With BEEF-vdW, we obtain for ordered TaW₀.₈Mo₀.₂ in P4/mmm (remark: doubtful: it includes the strain energy of another functional's geometry) a heat of formation of -0.11 eV/atom.
With HSE06, we obtain for europium orthochromite (EuCrO₃) (remark: not the ground state; doubtful) a calculated electronic band gap of 1.29 eV.
With PBEsol, we obtain for the (112̄0) surface plane of K₂AgAuTe₂ in P6̄m2 (7.0 Å film) an electron affinity (EA) of 3.07 eV.
With HISS+SOC, we obtain for a K substitutional on Cs in CsCaN₃O₆ in R3 (1 in 4) a calculated max. energy gap near EF of 5.724 eV and a calculated highest occupied to lowest unoccupied eigenvalue gap of 5.724 eV.
Calculations on the (110) surface plane of Au₅Cu in P4/mmm (6.1 Å film) with r²SCAN+SOC (remark: doubtful) yield an average DOS within approximately ±0.2 eV of the Fermi level of 0.354 states/eV per atom.
With PBEsol+D3(BJ), we obtain for the neutral Zn vacancy (site 8 of 8) in Zn₈S₃Se₄Te in Pm (32-atom cell, from the pure elements) (remark: doubtful: it includes the strain energy of another functional's geometry) a defect formation energy of 2.92 eV.
With r²SCAN+D3(BJ), we obtain for ZrNi₂Te₃ in P2₁/m an average DOS within approximately ±0.4 eV of the Fermi level of 0.770 states/eV per atom.
Calculations on a Zn substitutional on Ag in HfZrAg in P4/nmm (1 in 8) with vdW-DF-cx (remark: doubtful: it includes the strain energy of another functional's geometry) yield an energy of substitution of -0.16 eV.
With PBEsol, we obtain for a Pd substitutional on In (site 2 of 2) in Ti₂In₅ in P4/mbm (1 in 20) a lattice constant a of 9.899 Å, a cell parameter along the c axis of 2.948 Å, a mean distance between the dopant and its 10 nearest neighbours of 2.940 Å and a volume change per atom of -1.325 %.
Calculations on TaNiGa in P6̄m2 with optPBE-vdW yield an average DOS within approximately ±0.2 eV of the Fermi level of 0.758 states/eV per atom and a Fermi velocity averaged over the Fermi surface of 2.885 10⁵ m/s.
Calculations on a Fe substitutional on Cr in CrAu₆In in P4/mmm (1 in 4) with SevenNet-0 (machine-learned potential) (remark: not the ground state) yield an energy of substitution of 0.37 eV.
With HSE06, we obtain for an Au substitutional on Cu in Ir₄Cu₃O₁₂ in Im3̄ (1 in 6) an energy of substitution of 1.59 eV.
Calculations on Zr₂RuPd in P4/mmm with HISS yield an average DOS within approximately ±0.4 eV of the Fermi level of 0.619 states/eV per atom.
With vdW-DF3-opt2, we obtain for a Sn substitutional on Mg (next to 3 Ga, 2 Mg and 3 Zn) in Mg₁₀Zn₃Ga₃ in P6̄2m (1 in 20) (remark: doubtful: it includes the strain energy of another functional's geometry) an energy of substitution of 0.33 eV.
With optB88-vdW, we obtain for MgMnIn₄Se₈ in R3m (remark: not the ground state) an average DOS within approximately ±0.4 eV of the Fermi level of 0.142 states/eV per atom, a near-EF spin polarization of 68.40 % and a maximum spin magnetic moment on a single atom of 4.212 μB.
Calculations on the neutral P vacancy (site 2 of 2) in Ga₂Al₂P₃Sb in Amm2 (32-atom cell) with BLYP+D3(BJ) (remark: doubtful) yield a total magnetization of the cell of 0.160 μB and a maximum spin magnetic moment on a single atom of 0.028 μB.
Calculations on the (110) surface plane of TiAgCuAl in P4mm (6.0 Å film) with TM yield an E_vac − EF of 4.27 eV.
Calculations on the (100) surface plane of ScBiO₃ in Pnma (5.8 Å film) with HSE06 yield a calculated minimum direct band gap of 3.773 eV.
With HSE06, we obtain for the (110) surface plane of BaHfSe₃ in Cmcm (10.0 Å film) a calculated minimum direct band gap of 2.260 eV.
With TASK, we obtain for a Sn substitutional on Ga in AuGaS₂ in Cc (1 in 8) a total magnetization of the cell of 0.989 μB and a maximum spin magnetic moment on a single atom of 0.204 μB.
Calculations on Cu substituting for Ag in Ca2AgAl7 in P-4m2 (1 in 4) with PBEsol yield an energy of substitution of 0.18 eV.
With LDA, we obtain for a Ru substitutional on Ir in MgIrCuAl in F4̄3m (1 in 8) (remark: doubtful: it includes the strain energy of another functional's geometry) an energy of substitution of 0.76 eV.
With r2SCAN, we obtain for the (001) surface plane of TaNb₂Si₆ in C222 (13.1 Å film) an average DOS within approximately ±0.2 eV of the Fermi level of 0.569 states/eV per atom.
With r2SCAN, we obtain for Ag₇PdAl in Imm2 a mean Ag–neighbor distance (12 nearest neighbors) of 2.876 Å.
With HSE12s, we obtain for the (112̄0) surface plane of LaScSe₂ in R3̄m (11.9 Å film) (remark: doubtful: it includes the strain energy of another functional's geometry) a surface energy per unit area of 0.83 J m⁻².
Calculations on the (100) surface plane of YRuZn₂ in I4/mmm (4.0 Å film) with PBEsol (remark: doubtful) yield an average DOS within approximately ±0.2 eV of the Fermi level of 0.695 states/eV per atom.
Calculations on a Sn substitutional on Ti in Ti₂V₂GaS₈ in Imm2 (1 in 4) with r2SCAN yield an average DOS within approximately ±0.4 eV of the Fermi level of 0.250 states/eV per atom, a near-EF spin polarization of 38.45 %, a total magnetization of the cell of 9.185 μB and a maximum spin magnetic moment on a single atom of 1.821 μB.
Calculations on a F substitutional on S (next to 6 Hf) in HfZrCS in P6̄m2 (1 in 8) with PBEsol yield an average DOS within approximately ±0.4 eV of the Fermi level of 0.276 states/eV per atom.
Calculations on the neutral Sc vacancy in ScPdZn₄ in F4̄3m (24-atom cell) with HSE12s (remark: doubtful) yield an average DOS within approximately ±0.4 eV of the Fermi level of 0.333 states/eV per atom.
With mBEEF, we obtain for ordered W₀.₆Mo₀.₄Si₂ in I4/mmm an average DOS within approximately ±0.4 eV of the Fermi level of 0.102 states/eV per atom.
Calculations on Pb substituting for In (site 5 of 6) in In8P5As3 in Cm (1 in 16) with r²SCAN+rVV10 yield a calculated max. energy gap near EF of 0.309 eV and a calculated highest occupied to lowest unoccupied eigenvalue gap of 0.000 eV.
With r2SCAN, we obtain for a Co substitutional on Pd in Sc₄Pd₂AuIn in R3̄m (1 in 8) an average DOS within approximately ±0.4 eV of the Fermi level of 0.653 states/eV per atom, a near-EF spin polarization of 0.43 % and a maximum spin magnetic moment on a single atom of 1.743 μB.